Calculated properties

With DFT (r2SCAN), we obtain for an O-vacancy center near the interface of a nitrided SiO2 gate dielectric on polar-oriented 4H-SiC (2.3 Å into the amorphous SiO2 from interface 1, the Si face, (0001), of 4H-SiC against nitrided SiO2, total charge 0, reaction: among the atoms of Si-Si + HF, a step that breaks Si-Si and F-H and forms Si-H, Si-H and Si-F) (remark: one path at one site in one model; a more direct path may be much lower; not checked against measurements) a ΔE_TS vs. neutral site + HF(g) of 1.60 eV.
Calculations on In on Zn's site next to N on O's site in wurtzite ZnO (P63mc) (charge 0, C3v symmetry, atom: the defect's N, with 3 Zn and 1 In as neighbours) with DFT (r2SCAN) yield an ω_E (stiffest axis, all other atoms clamped) of 614 1/cm, a ν̃_E (intermediate-stiffness axis, all other atoms fixed) of 589 1/cm and a lowest principal Einstein frequency of the atom with the rest of the lattice held fixed of 582 1/cm.
Calculations on Fe on Ga's site next to Li on Ga's site in wurtzite GaN (P63mc) (charge -1, spin 3, about Cs symmetry, nucleus: Ga with 4 N at 1.94 to 1.95 Å, 3.21 Å from the atom with the most spin, mean of 2 alike) with hybrid DFT (HSE06) (remark: a state with opposed spins is lower; not HSE06's ground state; the isotropic part lacks core polarization) yield an isotropic hyperfine parameter a(⁶⁹Ga) of 5.45 MHz and an axial hyperfine coupling constant b of ⁶⁹Ga (with A∥ = a + 2b) of 0.69 MHz.
Calculations on a surface O atom (bonded to 2 Hf, and to B of the adsorbate; 0.1 Å below the adsorbate-free surface's top heavy atom) beside intact adsorbed BCl3 on OH-terminated m-HfO2(001) (7.6 bridging OH nm⁻²) (0.95 nm⁻² coverage) with r²SCAN+rVV10 yield an O–Hf bond length of 2.17 angstrom and a length of the O-B bond to the adsorbed species of 1.41 angstrom.
Calculations on antipolar orthorhombic (Pbca) ZrO2 with Lu on 6.25% of the cation sites and compensating vacancies on 1.56% of the O sites (clamped to the polar phase's (111) plane at -2% biaxial strain, in its own lowest orientation, one quasi-random Zr30Lu2O63 cell) with DFT (PBEsol) (remark: not checked against measurements) yield a ΔE relative to the polar Pca2_1 film of -9.3 meV per formula unit.
With DFT (r2SCAN), we obtain for near-interface V_O in a Hf0.5Zr0.5O2/SiO2/Si(001) heterostructure (0.6 Å into the amorphous SiO2 from interface 2, the first interface of SiO2 with Hf0.5Zr0.5O2, at a site bonded to 2 Si, Fermi level at the VBM of Si, against O2 molecules) (remark: one site in one model; not converged with the cell's size; not checked against measurements) a defect formation energy in charge state +2 of 6.49 eV.
With HSE06 on r²SCAN geometries, we obtain for an In atom (bonded to 5 O at 2.03 to 2.50 Å) in amorphous mixed oxide of indium, gallium and zinc in the atomic proportions 5:1:6 (defect-free, melt-quenched sample 6) (remark: such values missed their lab check, which had only other elements; a learned potential made the glass) a C_Q (e²qQ/h) of ¹¹⁵In of 300 MHz.
With r²SCAN on HSE06 geometries, we obtain for an Au substitutional on Hf in HZO (Pc, no. 7) (polar orthorhombic phase, Hf and Zr in alternate (001) planes, charge 0, spin 1/2, about C1 symmetry, nucleus: O with 1 Au at 2.05 Å, 1 Hf at 2.19 Å and 2 Zr at 2.20 to 2.32 Å, 2.56 Å from the atom with the most spin) (remark: in a test radical the isotropic part was over 25% off the all-electron value) an isotropic hyperfine parameter a for ¹⁷O of -12.7 MHz and an anisotropic ¹⁷O hyperfine coupling constant b (A∥ = a + 2b) of -5.75 MHz.
With PBEsol ΔSCF on r²SCAN+rVV10 geometries, we obtain for a Ga atom (bonded to 2 C and Cl, and to O of the surface) of intact adsorbed GaMe2Cl on silanol-terminated SiO2 (α-cristobalite, (101) face) with 4.9 single ≡Si–OH sites per nm² (0.61 nm⁻² coverage) (remark: not checked against measurements) a core-level Ga 2p3/2 binding-energy shift (relative to Ga bonded to 2 C and Cl in gaseous GaMe2Cl) of -1.10 eV.
Calculations on one impact of a neutral 25 eV Ne atom on F-terminated Si(100)-(2×1) (one F per dimer atom) (normal incidence, aimed 0.1 Å from the highest Si atom, on a line passing 0.59 Å from an F 1.5 Å above the top and 0.10 Å from an Si at the top, slab at 0 K, at the moment of greatest force on the projectile) with r²SCAN+rVV10 on r²SCAN geometries (remark: not checked against measurements; one trajectory, not a mean) yield a potential energy change ΔE_pot from the resting slab and far-off projectile of 10.37 eV.
Calculations on a Zn atom (with a share of the trapped electrons; neighbours O at 2.08, 2.08, 2.08 and 2.30 Å; nearest metal Zn at 2.53 Å; 1.79 Å from the defect) at an O vacancy with one H 3.5 Å away (charge -1; as H on metal; the missing O was bonded to 3 In and 1 Zn; the metals nearest to the vacant site are Zn at 1.5 Å, Zn at 1.7 Å, Zn at 1.8 Å, Zn at 2.4 Å and Zn at 3.2 Å) in InGaZnO4 (amorphous) with DFT (r2SCAN) (remark: a learned potential made the glass; metals trap two of the electrons, and in HSE06 such forms are almost never as stable as charge +1; includes a lasting rearrangement of the glass) yield an increase in s-electron count within the atomic sphere relative to the same atom without the defect of 0.07.
Calculations on MgCp2 adsorbed on bare cubic TaN(100), distorted (coverage 0.65 per nm², intact) with r²SCAN+rVV10 (remark: partly dissociated, with a bond stretched by over 18%; the thin slab distorts; the surface is metastable, as it has a lower form) yield a deformation energy of the surface of 0.99 eV, an adsorbate deformation energy of 4.51 eV, an interaction term of the adsorption energy, with adsorbate and surface in their deformed geometries of -7.54 eV and a change in nonlocal dispersion energy on adsorption of -0.98 eV.
With DFT (r2SCAN), we obtain for an In atom (bonded to 5 O; 3.47 Å from the defect) at interstitial H (charge -1; as a hydroxyl; nearest metals In at 2.4 Å, In at 2.5 Å, In at 2.7 Å, In at 2.9 Å and In at 2.9 Å) in In2O3 (amorphous) (remark: such values missed their lab check, which had only other elements; a learned potential made the glass; it may ionize in a larger cell; metals trap two of the electrons, and in HSE06 such forms are almost never as stable as charge +1; includes a lasting rearrangement of the glass) a C_Q (e²qQ/h) of ¹¹⁵In of 372 MHz and an electric-field-gradient (EFG) asymmetry η of 0.22.
Calculations on Be on Al's site next to Ca on Al's site in wurtzite AlN (P63mc) (charge -1, spin 1/2, about C1 symmetry, nucleus: Al with 4 N at 1.88 to 1.90 Å, 4.35 Å from the atom with the most spin) with PBEsol on HSE06 geometries yield a ²⁷Al C_Q of 1.63 MHz and an atomic spin population (Voronoi partitioning) of 0.012 electrons.
Calculations on thermal-mode ALD Ni on Ni(111) (precursor: Ni(CH2CHCH2)2, co-reactant: NH3) (doses: 10 Pa for 2 s then 100 Pa for 10 s, with 5 s purges) with a mean-field microkinetic model on RPBE//rev-vdW-DF2 (worse than guessing on published processes) (remark: this model missed its lab check; the model has no sink for the precursor's carbon, so any that stays limits growth; saturation is unsure, as dense layers rebuild the surface; no growth of Ni; that may be false, as this functional puts deposition too far uphill) yield a net Ni deposition per ALD cycle at 100 °C of 0.00 atoms/nm².
With optB88-vdW//rev-vdW-DF2, we obtain for the reaction 2 AlH3(N(CH3)3)(g) + 2 WOCl4(g) → W(s) + WO2Cl2(g) + 2 AlCl3(g) + 2 N(CH3)3(g) + 3 H2(g) (remark: this method missed its lab check, putting depositions too far uphill) an electronic contribution to the reaction energy of -3.84 eV, a Gibbs reaction energy at 200 °C, all gases at 1 bar each of -6.51 eV, a Gibbs reaction energy at 300 °C, all gases at 1 bar each of -7.03 eV and a Gibbs reaction energy at 400 °C, all gases at 1 bar each of -7.55 eV.
With r²SCAN on r²SCAN+rVV10 geometries, we obtain for a surface Ta atom (bonded to 10 Ta, and to O of the adsorbate; 0.1 Å above the adsorbate-free surface's top heavy atom; one of 2 alike) beside the adsorbed product of the step OMe* → H2C=O* + H* (earlier: OMe is adsorbed alone) on clean Ta(110) surface (0.81 nm⁻² coverage) (remark: the product may have lower forms) a ground-state q_Bader(Ta) of 0.32 e and a final-state partial charge on Ta from Bader analysis, including the charge of the core hole of -0.37 e.
With HSE06 on r²SCAN geometries, we obtain for an O atom (bonded to 2 Ga and 2 Zn at 1.86 to 2.48 Å) in amorphous gallium-zinc oxide (1:1 Ga:Zn) (defect-free, melt-quenched sample 5) (remark: such values missed their lab check; a learned potential made the glass; the sign means little, as η is near 1) a ¹⁷O quadrupolar coupling constant C_Q of 3.67 MHz.
Calculations on the band of the antisymmetric N-H stretch of NH2 bonded to Si (the lower in wavenumber of 2 such; one mode per cell) at the reacting site before the step N-H* + Hf(NMe2)4 → N-Hf(NMe2)3* + HNMe2 on amorphous Si3N4 with 4.3 NH2 and 4.3 NH per nm² (1.2 nm² cell) with DFT (PBEsol) (remark: one small patch, and a learned potential made the glass) yield an average length of the bonds undergoing the stretching vibration of 1.023 angstrom.
With RPBE//rev-vdW-DF2, we obtain for C2H5 adsorbed on Ru(0001) precovered with 2.5 acac per nm² (1.59 nm² cell, acac: acetylacetonate) (remark: the same calculation in rev-vdW-DF2 missed its lab check on clean surfaces) a formation energy ΔE_f with respect to gaseous CH4 and H2 of 1.91 eV.
Calculations on beryllium and titanium co-doped zinc blende AlN, 25 at.% Be and 25 at.% Ti on the cation sublattice (zero pressure, one Al24Be12Ti12N48 SQS) with r²SCAN+rVV10 yield a Q_Bader(Al), mean of 2.49 e, a Q_Bader(Ti), mean of 2.01 e, a Q_Bader(Be), mean of 1.73 e and a Q_Bader(N), mean of -2.18 e.
With HSE06 on r²SCAN geometries, we obtain for a Zn atom (bonded to 4 O; 3.49 Å from the defect) at an O vacancy holding two H (charge 0; as two H on metals; the missing O was bonded to 1 Ga and 3 Zn; nearest metals Zn at 1.6 Å, Ga at 2.0 Å, Zn at 2.2 Å, Zn at 2.3 Å and Ga at 3.3 Å) in amorphous gallium-zinc oxide (1:5 Ga:Zn) (remark: such values missed their lab check; a learned potential made the glass) a ⁶⁷Zn C_Q of 21.2 MHz.
With PBEsol on HSE06 geometries, we obtain for a Br substitutional on O in beta-gallium oxide (C2/m, no. 12) (charge +2, spin 1/2, on the O site with 3 Ga at a mean 1.91 Å, about C1 symmetry, nucleus: Ga with 6 O at 1.92 to 2.16 Å, 2.16 Å from the atom with the most spin) (remark: this charge is never the stable one; the isotropic part lacks core polarization) an isotropic hyperfine parameter a(⁶⁹Ga) of -29.0 MHz and an axial hyperfine coupling constant b of ⁶⁹Ga (with A∥ = a + 2b) of 1.55 MHz.
Calculations on a defect pair of a C substitutional on O and a Sr substitutional on Zr in monoclinic zirconia (charge +1, spin 1/2, on the O site with 3 Zr at a mean 2.09 Å, about C1 symmetry, nucleus: Zr with 6 O at 2.00 to 2.30 Å and 1 C at 2.43 Å, 2.43 Å from the atom with the most spin) with hybrid DFT (HSE06) (remark: this charge is never the stable one) yield an atomic f spin population ρ_f (PAW sphere) of 0.001 electrons.